Calculated properties

compound  symmetry  case  functional  E_f [eV atom⁻¹]
MnCo₃Al₂Ga₂  P4mm, tetragonal  m/n superlattice, m = 2, n = 2  DFT (LDA)  -0.42